{"formula": "SrLa4Ag5", "case": "(110) film, about 8 Å thick, with Au for the outermost Ag", "xc": "r2SCAN", "workfunction [eV]": 2.83}
{"formula": "GaSe", "case": "Cl substituting for Se (Cl_Se) in a sheet, sublattice concentration 1/18", "xc": "mBEEF", "remark": "doubtful", "workfunction [eV]": 3.80}
{"formula": "YPd₂Ga (100) surface", "sg": "Pnma, no. 62", "case": "10.9-Å-thick slab", "xc": "PBEsol", "workfunction [eV]": 4.43}
{"formula": "SrRhCoAs₂ (100) surface", "sg": "I4̄m2, no. 119", "case": "5.9-Å-thick slab", "xc": "PBEsol", "workfunction [eV]": 4.03}
{"formula": "CrAl₄ (110) surface", "sg": "I4/m, no. 87", "case": "9.1-Å-thick slab", "xc": "PBEsol", "workfunction [eV]": 4.05}
{"formula": "CaMnSb₂ (100) surface", "sg": "P4/nmm, no. 129", "case": "6.4-Å-thick slab", "xc": "r2SCAN", "remark": "not the ground state", "workfunction [eV]": 3.71}
{"formula": "TiAl₂ (100) surface", "sg": "Pmmn, no. 59", "case": "7.7-Å-thick slab", "xc": "PBEsol", "workfunction [eV]": 3.82}
{"formula": "Hf₃CSb (100) surface", "sg": "Cmcm, no. 63", "case": "5.2-Å-thick slab", "xc": "rev-vdW-DF2", "workfunction [eV]": 3.79}